NiV2Si2 [C2/m], (0 0 1) slab, film thickness 7.6 Å / DFT-r2SCAN / WF: 4.33 eV
ZnAu2Sc [Fm-3m], (1 1 0) slab, film thickness 6.9 Å / DFT-r2SCAN / WF: 3.96 eV
CuMoTi2 [P4/mmm], (1 1 0) slab, film thickness 4.5 Å / DFT (LDA) / WF: 4.13 eV
Al2PdFe2B2 [Cmmm], (1 0 0) slab, film thickness 4.3 Å / DFT-PBEsol / WF: 4.67 eV
Ni2TaMg [P4/mmm], (1 1 0) slab, film thickness 8.7 Å / DFT-HSE06 / WF: 4.17 eV
Zn2NiRh [Fm-3m], (1 1 0) slab, film thickness 4.1 Å / BLYP / WF: 3.79 eV
NiCo2Rh [P4mm], (1 1 0) slab, film thickness 3.6 Å / DFT-r2SCAN / WF: 4.65 eV
AlTi4Sb, (110) slab, thickness: approx. 10 Å, indexing: ordered cell / DFT-HSE06 / WF: 2.93 eV
NiSr2Ge [R3m], (11-20) slab, film thickness 6.3 Å / DFT-r2SCAN / WF: 2.79 eV
Pd4Te [P-42_1c], (0 0 1) slab, film thickness 14.4 Å / vdW-DF2 / WF: 5.14 eV
Mo6Ta5Hf [Immm], (0 0 1) slab, film thickness 13.6 Å / DFT-r2SCAN / WF: 4.74 eV
InCa3O [P6_3/mmc], (11-20) slab, film thickness 13.7 Å / DFT-HSE06 / WF: 3.38 eV